Calculated properties

Q: What does HISS + one-dimensional multiphonon theory with HSE06 coupling give for a B–vacancy defect pair (B(C)–V(C)) in 4H-carborundum (on the quasi-cubic site of C and the quasi-cubic site of C, net spin 1 μB at charge 0 and 0 μB at charge -1) (remark: such values missed their lab check badly, and real capture can be far faster)?
A: The σ_n(T = 300 K) for direct multiphonon capture of an electron at a defect of charge 0 is 1.3e-17 cm².

Task: estimate the HSE06 + one-dimensional multiphonon theory result for interstitial Pt in alpha-Al2O3 in R-3c (net spin 0 μB at charge 0 and 1 μB at charge -1, in a metastable form at charge 0) (remark: one charge is never the lowest (negative U); one vibration describes it poorly; from an extrapolated curve; near or past the s-wave limit, so it only shows fast capture; such values missed their lab check badly, and real capture can be far faster).
Answer: σ_n(T = 300 K) for direct multiphonon capture of an electron at a defect of charge 0 4.6e-14 cm², σ_n(T = 150 K) for direct multiphonon capture of an electron at a defect of charge 0 3.8e-14 cm², σ_n(T = 450 K) for direct multiphonon capture of an electron at a defect of charge 0 4.9e-14 cm², electron trapping coefficient at room temperature via direct multiphonon emission, trap charge state 0 prior to capture 8.6e-07 cm³/s and apparent activation energy for thermally activated electron capture, from σ_n(T) near 300 K, capture at charge 0 0.01 eV

Q: What does DD-r2SCAN + one-dimensional multiphonon theory with HSE06 coupling give for a Tc substitutional in diamond cubic elemental silicon (net spin 1 μB at charge 0 and 0 μB at charge -1) (remark: from an extrapolated curve; other routes probably dominate; such values missed their lab check badly, and real capture can be far faster)?
A: The direct NMP hole capture cross section, 300 K, charge state -1 is 8e-24 cm².

Task: estimate the DD-r2SCAN + one-dimensional multiphonon theory with HSE06 coupling result for a Ge–Li defect pair (Ge(Ga)–Li(Ga)) in wurtzite gallium mononitride (net spin 2 μB at charge +1 and 1 μB at charge 0) (remark: the carrier changes its orbital on the way; from an extrapolated curve; such values missed their lab check badly, and real capture can be far faster).
Answer: direct NMP hole capture cross section, 300 K, charge state 0 3.2e-15 cm²

Q: What does HSE06 + one-dimensional multiphonon theory give for Hg at the Ti position in rutile (titanium(IV) oxide) (net spin 1 μB at charge +1 and 0 μB at charge 0) (remark: one charge is never the lowest (negative U); depends on the cell's size; the host also self-traps holes; other routes probably dominate; such values missed their lab check badly, and real capture can be far faster)?
A: The direct NMP hole capture cross section, 300 K, charge state 0 is 2.9e-18 cm², the direct NMP hole capture cross section, 150 K, charge state 0 is 4.6e-18 cm², the direct NMP hole capture cross section, 450 K, charge state 0 is 2.1e-18 cm², the direct multiphonon rate coefficient for hole capture at room temperature into the defect with initial charge q = 0 is 2.1e-11 cm³/s and the apparent activation energy E_σ for hole capture at charge 0, from the cross-section near 300 K is -0.02 eV.